Compound & Symmetry & Method & net magnetization [μ_B/atom] \\
\hline
monoclinic intermetallic Nb5Sn & No. 12 & r2SCAN & 0.0 \\
orthorhombic nickel zirconium germanide (Ni2ZrGe) & No. 62 & r2SCAN & 0.0 \\